DFT results

HSE06 (partly with r²SCAN force constants) + T-matrix and Boltzmann transport gives substitutional Pd on the Al site (PdAl) in sapphire (aluminum oxide) (defects of charge +1 at 1 × 10²⁰ cm⁻³, no scattering by free electrons or holes) (remark: the same calculation in r2SCAN missed its lab check on dopants that give free carriers; the defect's scattering is probably a little low) an average rate of phonon scattering by defects at 2 THz from bond-stiffness changes alone of 0.21 ns⁻¹, an average rate of phonon scattering by defects at 3 THz from bond-stiffness changes alone of 1.1 ns⁻¹, an average rate of phonon scattering by defects at 4 THz from bond-stiffness changes alone of 3.6 ns⁻¹, an average rate of phonon scattering by defects at 6 THz from bond-stiffness changes alone of 17 ns⁻¹, an average rate of phonon scattering by defects at 8 THz from bond-stiffness changes alone of 34 ns⁻¹ and an average rate of phonon scattering by defects at 12 THz from bond-stiffness changes alone of 87 ns⁻¹.
r²SCAN+rVV10 gives tetragonal (P42/nmc) ZrO2 with Ta on 12.5% of the cation sites and N on 6.25% of the anion sites (stress-free, one quasi-random Zr28Ta4O60N4 cell) an average QTAIM atomic charge of Ta of 2.89 e, an average QTAIM atomic charge of Zr of 2.69 e, an average QTAIM atomic charge of O of -1.34 e and an average QTAIM atomic charge of N of -1.63 e.